Computed values

Crystal	System	Theory	Remark	Result
(111)-oriented germanium in which every top surface atom carries one H atom	etch step (*Ge)3Ge• + BCl3(g) → (*Ge)3GeCl + BCl2(g) (the dangling bond taking Cl from BCl3), 1.25 nm² cell	r2SCAN+rVV10	-	change in outward dipole moment per cell after the reaction step and removal of any gaseous product, relative to the surface before the step -0.18 e Å
H-covered 4H-SiC(0001) with one adatom bound to each topmost Si	etch step (*C)3Si(OH) + H2O(g) → (*C)2Si(OH)2 + *CH (H2O breaking the Si-C back bond), 0.98 nm² cell	r2SCAN+rVV10	on the hexagonally stacked one of this polytype's two terraces	shift in the cell's outward dipole moment in the adsorbed-product state, referenced to the surface before the step 0.07 e Å
pristine InP(110)	etch step *In + *PH2 + HF(g) → *In-F + PH3(g) (HF turning PH2 into PH3; once the site has reacted with 2 HF), 1.47 nm² cell	r2SCAN+rVV10	-	change in outward dipole moment per cell after the reaction step and removal of any gaseous product, relative to the surface before the step -0.29 e Å
otherwise H-covered Si(001)-2×1	reaction GeCl3* + H* → GeCl2* + HCl(g) (elimination from an adsorbed fragment; the group's Cl leaves with the other site's H) at the two atoms of one dimer (Si-GeCl3 and Si-H), 2.36 nm² cell	r2SCAN+rVV10	the saddle may be that of another motion	change in outward dipole moment per cell from the initial surface to the transition state -0.01 e Å; Hirshfeld charge at the TS geometry of the Si atom taking part in the reaction -0.05 e; Hirshfeld charge at the TS geometry of the H atom taking part in the reaction 0.02 e; Hirshfeld charge at the TS geometry of the Ge atom taking part in the reaction 0.35 e; Hirshfeld charge at the TS geometry of the Cl atom taking part in the reaction -0.19 e
(0001) surface of α-Al₂O₃, hydroxylated with 15.3 bridging OH per nm²	reaction O-H* + (O)2Zr(C5H5)(NMe2)* → (O)3Zr(C5H5)* + HNMe2 (later ligand exchange; following O-H* + ZrCp(NMe2)3 → O-Zr(C5H5)(NMe2)2* + HNMe2 and then O-H* + O-Zr(C5H5)(NMe2)2* → (O)2Zr(C5H5)(NMe2)* + HNMe2; the grafted Zr is bonded to three O of the surface), 1.37 nm² cell	r2SCAN+rVV10	the proton has already passed before the step; the starting fragment isn't quite the equation's	change in outward dipole moment per cell from the pre-reaction to the post-reaction surface (any gaseous product removed) -0.18 e Å
α-cristobalite SiO2(101) with 4.9 single silanols per nm²	reaction O-H* + Si2Cl6 + NH3 → O-Si(SiCl3)Cl2* + NH3·HCl (first ligand exchange; SiCl3 = trichlorosilyl), 1.63 nm² cell	r2SCAN+rVV10	the saddle covers only part of the step	change in outward dipole moment per cell from the initial surface to the transition state 0.06 e Å; Hirshfeld charge at the TS geometry of the O atom taking part in the reaction -0.32 e; Hirshfeld charge at the TS geometry of the H atom taking part in the reaction 0.09 e; Hirshfeld charge at the TS geometry of the Si atom taking part in the reaction 0.29 e; Hirshfeld charge at the TS geometry of the Cl atom taking part in the reaction -0.04 e
Cl/Si₀.₅Ge₀.₅(100)-(2×1) at a coverage of one Cl on each dimer atom	etch step H(g) → H (on the site's neighbour Si), with the surface's Ge-Si parted (the first reaction of H• near the Ge-Si back bond of (*Si)2(*SiCl)GeCl), near the site: one Si that starts bonded to Si at 2.34, Ge at 2.39, Ge at 2.40 and Ge at 2.40 Å, 1.22 nm² cell	r2SCAN+rVV10	one random arrangement of the alloy; the saddle may be that of another motion	change in outward dipole moment per cell from the initial surface to the transition state -0.01 e Å; charge q on the reacting Si at the TS geometry by Hirshfeld partitioning 0.00 e; charge q on the reacting H at the TS geometry by Hirshfeld partitioning -0.03 e
bare hexagonal La₂O₃(0001)	etch step SOCl2(g) → Cl (on 2 La) + SOCl (on 1 La and 1 O), with the surface's La-O formed (SOCl2 breaking its S-Cl bond), 1.20 nm² cell	r2SCAN+rVV10	the saddle covers only a later part of the step	change in outward dipole moment per cell from the initial surface to the transition state -1.23 e Å
fluorinated monoclinic ZrO2(001), with 7.5 bridging F per nm²	etch step *ZrF2 + *O + HF(g) + HF(g) → *ZrF2-F + *O-H + HF(g) (HF splitting its H-F bond over ZrF2 and O, with a second HF as the proton's relay), 1.07 nm² cell	r2SCAN+rVV10	-	change in outward dipole moment per cell after the reaction step and removal of any gaseous product, relative to the surface before the step -0.04 e Å
β-Si₃N₄(0001) (NH₂: 6.0/nm², NH: 6.0/nm²)	reaction N-SiH3* + N2H4 → N-SiH2(NHNH2)* + H2 (co-reactant's ligand exchange; following N-H* + SiH3(NiPr2) → N-SiH3* + HNiPr2; the grafted Si is bonded to one NH of the surface), 1.50 nm² cell	r2SCAN+rVV10	the saddle covers only a later part of the step	change in outward dipole moment per cell from the initial surface to the transition state -0.68 e Å
clean (110) face of GeO₂ in the tetragonal rutile structure	etch step CHF3(g) → CHF2 (on 1 O) + F (on 1 Ge) (CHF3 breaking its C-F bond), 1.07 nm² cell	r2SCAN+rVV10	sensitive to the slab's thickness	shift in the cell's outward dipole moment in the adsorbed-product state, referenced to the surface before the step 0.00 e Å
bare bixbyite Y₂O₃(111) slab	etch step CH3F(g) → CH3 (on 1 O) + F (on 3 Y) (CH3F breaking its C-F bond), 1.94 nm² cell	r2SCAN+rVV10	-	shift in the cell's outward dipole moment in the adsorbed-product state, referenced to the surface before the step 0.15 e Å
pristine wurtzite ZnO(10-10)	etch step SOCl2(g) → Cl (on 2 Zn) + SOCl (on 1 O and 1 Zn), with the surface's Zn-O formed, and Zn-O parted (SOCl2 breaking its S-Cl bond), 1.34 nm² cell	r2SCAN+rVV10	a lower product lies off this path	shift in the cell's outward dipole moment in the adsorbed-product state, referenced to the surface before the step -0.24 e Å
amorphous Si₂N₂O with surface concentrations [NH₂] = 1.7 nm⁻², [OH] = 3.4 nm⁻² and [NH] = 3.4 nm⁻²	etch step (*NH)(*O)SiF2 + HF(g) → (*O)SiF3···*NH2 (HF adding across the Si-N back bond, with a neighbouring group of the surface as the proton's relay; once the site has reacted with 1 HF), at the Si that starts bonded to F at 1.58, F at 1.60, O at 1.62 and N at 1.68 Å, 1.18 nm² cell	r2SCAN+rVV10	its edge-sharing tetrahedra may be unusually reactive; one patch of a glass that a learned potential made; one site of one small amorphous model; the product has a lower form; the surface is metastable, as it has a lower form	shift in the cell's outward dipole moment in the adsorbed-product state, referenced to the surface before the step -0.19 e Å
S-deficient monolayer MoS₂ lacking one in 16 of the top-layer S atoms	etch step O2(g) → O (on 1 Mo and 1 S) + O (on 3 Mo) (O2 breaking its O-O bond), 1.40 nm² cell	r2SCAN+rVV10	-	change in outward dipole moment per cell from the initial surface to the transition state -0.05 e Å; shift in the cell's outward dipole moment in the adsorbed-product state, referenced to the surface before the step -0.06 e Å